Calculated properties

When Ac2NI3 in Pbcn, orthorhombic is calculated with G₀W₀@r²SCAN, the calculated difference between the direct and fundamental G0W0 band gaps without excitonic effects is 0.02 eV. When Fe3TiN4 in I-42m, tetragonal is calculated with r²SCAN, the net spin moment is 0.00 Bohr magnetons per atom. We ran r²SCAN on Mn3N in P-4m2, tetragonal and found that its enthalpy of formation is -0.04 eV per atom. In the lab, Mn3N (phase not stated) shows a formation enthalpy of -31.2 kcal/mol (298 K). We ran PBEsol on Ca6GaGeN2 in Fm-3m, cubic and found that its shear modulus G is 45 GPa and its Young's modulus is 107 GPa. We ran r²SCAN+U on CoPdZrO6 in P-31m, trigonal and found that its density ρ is 6.03 g/cm3 and its E_compound − E_competing phases is 166 meV/atom. When InGa3N4 in Cm is calculated with r²SCAN, the enthalpy of formation is -0.49 eV per atom. We ran r²SCAN+rVV10 on the (201) surface of FeTe2 in C2/m and found that its work function is 5.01 eV. When FeCN3H6Se2 in P-1, triclinic is calculated with derived from the RPA on the spins' coupling (on r²SCAN+U's orbitals), the RPA stabilisation of the most favourable antiparallel state with respect to the ferromagnet is 526 meV per magnetic atom. When Bi6Po2Te4Se3 in C2/m, monoclinic is calculated with r²SCAN+D4, the shear modulus G is 17 GPa and the Young's modulus is 43 GPa. We ran r²SCAN on Cu2ZnSiO4 in I-42m and found that its atomic volume is 11.1 Å³ per atom. When MgAlPO in Cmc2_1, orthorhombic is calculated with r²SCAN+rVV10, the density ρ is 2.41 g/cm3, the E_compound − E_competing phases is 126 meV/atom and the cohesive energy per atom is 4.74 eV per atom. We ran r²SCAN+rVV10 on SrTe(111) in I-43m, cubic (remark: perhaps lowered by a distortion) and found that its surface energy γ is 0.51 J/m². We ran r²SCAN on NaLiTi2H2F12 in C2/c, monoclinic and found that its calculated band gap E_g is 5.20 eV. When Ni2WO6 in P4_2/mnm, tetragonal is calculated with r²SCAN+U, the largest atomic magnetic moment is 1.14 μ_B, the μ_0M_s is 0.00 T and the energy gain of the FM state over the most stable alternative spin configuration is -6 meV per magnetic atom. When LiSrCuGeSe4 in I-4, tetragonal is calculated with DD-r²SCANH with spin-orbit coupling, the calculated band gap E_g is 1.75 eV. When Mn4Ir2PtGa in Imm2 is calculated with r²SCAN, the largest atomic magnetic moment is 3.87 μ_B, the μ_0M_s is 0.00 T, the magnitude of the spin polarisation of the Fermi-level density of states is 0.00 % and the energy gain of the FM state over the most stable alternative spin configuration is -203 meV per magnetic atom. When Ti2SnO5 in C2/c, monoclinic is calculated with r²SCAN+rVV10, the density ρ is 4.84 g/cm3, the E_compound − E_competing phases is 29 meV/atom and the cohesive energy per atom is 6.32 eV per atom. When CsKCoH3 in C2/m, monoclinic is calculated with r²SCAN, the atomic volume is 29.0 Å³ per atom. When LiMn2Co2Sb2 in P-4m2, tetragonal is calculated with r²SCAN, the incompressibility is 98 GPa. We ran r²SCAN+rVV10 on Ag4NiTe4 in P-1 and found that its atomic volume is 22.9 Å³ per atom. We ran HSE06 with spin-orbit coupling on CdTe in Pbca, orthorhombic and found that its E_g,dir − E_g (HSE06+SOC) is 0.00 eV and its HSE06 band gap reduction due to spin-orbit coupling is 0.26 eV. When Co8Ni15B6 in Fm-3m, cubic (double counting: fixed, bands: pbesol, kelvin: 600) is calculated with PBEsol+DMFT at 600 K with a fixed double counting, paramagnetic, the paramagnetic DMFT band gap is 0.0 eV, the effective mass enhancement from dynamical mean-field theory is 1.76, the DMFT-calculated electronic heat capacity coefficient per f.u. is 215.4 mJ/(mol K²), the maximum single-axis long-lived local moment of the paramagnetic phase from DMFT is 0.45 μ_B and the max. local √⟨m_z²⟩ (DMFT) is 1.49 μ_B. When SrMoC in Cmm2 is calculated with r²SCAN (remark: the magnetic order is undecided), the net spin moment is 0.00 Bohr magnetons per atom. We ran r²SCAN on LaW4N5 in P4/mmm and found that its enthalpy of formation is -0.85 eV per atom. When In2VAsSe6 in P2/c is calculated with r²SCAN+rVV10, the density ρ is 5.40 g/cm3, the E_compound − E_competing phases is 101 meV/atom, the cohesive energy per atom is 3.47 eV per atom and the electronic DOS g(E_F) is 0.52 per eV per atom. When PtIn2Se5 in P-1, triclinic is calculated with r²SCAN+rVV10, the density ρ is 6.91 g/cm3, the E_compound − E_competing phases is 83 meV/atom and the cohesive energy per atom is 3.62 eV per atom. When Na2FeO3 in Cc, monoclinic is calculated with r²SCAN+U, the incompressibility is 65 GPa. We ran r²SCAN on Hg2Zn3Te5 in C2, monoclinic and found that its density ρ is 6.60 g/cm3, its E_compound − E_competing phases is 6 meV/atom and its cohesive energy per atom is 2.08 eV per atom. When Y2Pt3Si in P-1 is calculated with r²SCAN, the atomic volume is 19.3 Å³ per atom. When CeVO4 in C2/m, monoclinic is calculated with r²SCAN, the shear modulus G is 38 GPa and the Young's modulus is 100 GPa. We ran r²SCAN on CaBi2O6 in P-31m and found that its atomic volume is 14.7 Å³ per atom. When La3TiO6 in P-1, triclinic is calculated with r²SCAN+U, the enthalpy of formation is -3.61 eV per atom.